First-principles data

## LaMnCoC2 [I-4m2, #119]
r²SCAN results
ρλ along the worst axis: 45.1 ×10⁻¹⁶ Ω m²

## CuAg4S2 [R-3m, #166]
r²SCAN results
ρλ along the worst axis: 23.5 ×10⁻¹⁶ Ω m²

## Y2Pd2Zn3 [C2/m]
r²SCAN results
ρλ along the worst axis: 22.9 ×10⁻¹⁶ Ω m²

## Hf4TlInC2 [P-6m2, #187]
r²SCAN results
ρλ along the worst axis: 84.4 ×10⁻¹⁶ Ω m²

## CuSc6S4 [Cmcm, #63]
r²SCAN results
ρλ along the worst axis: 36.6 ×10⁻¹⁶ Ω m²

## Th2CuSi3 [P-6m2]
r²SCAN results
ρλ along the worst axis: 35.1 ×10⁻¹⁶ Ω m²

## Ni7Sb3 [C2/m, #12]
r²SCAN results
ρλ along the worst axis: 21.1 ×10⁻¹⁶ Ω m²

## V3PtC [Imma]
r²SCAN results
ρλ along the worst axis: 27.6 ×10⁻¹⁶ Ω m²